Formula & Symmetry & Case & Functional & Result \\
\hline
YPd$_{3}$Au$_{4}$ & Immm & - & GAM & density of states within about 0.2 eV of the Fermi energy 0.378 states/eV per atom \\
Y6FeSn2 & P-62m & (10-10) surface, 7.0 Å film & PBEsol & magnetic moment per atom 0.0 μB per atom \\
SrAuP & P-6m2 & (11-20) surface, 6.4 Å film & r2SCAN & workfunction 3.6 eV \\
VSnS$_{4}$ & P2$_{1}$/c & - & PBEsol & calculated E$_{gap}$ 0.0 eV \\